First-principles data

- Sc2InY2N5 (space group Immm): r2SCAN meta-GGA directionally averaged hole effective mass (harmonic mean) 0.443 m0
- Al4PAs2Sb (space group #39): DFT (PBEsol) (remark: doubtful) directionally averaged hole effective mass (harmonic mean) 0.237 m0
- WMoS2Se2 (space group P-3m1), +1% uniaxial strain along [1-100]: DFT (PBEsol) directionally averaged hole effective mass (harmonic mean) 1.040 m0
- SrAl2B2O7 (space group #155), lattice fixed to that of BaAl2B2O7: DFT (PBEsol) (remark: doubtful) directionally averaged hole effective mass (harmonic mean) 4.816 m0